Simulation summary

SevenNet-0 (machine-learned potential) predicts that Li2 Nb1 O6 Ta1 (C2) has an enthalpy of formation of -2.57 eV atom⁻¹. MACE-MPA-0 (machine-learned potential) predicts that PdNiGeSi (Pmn21) has an enthalpy of formation of -0.41 eV atom⁻¹.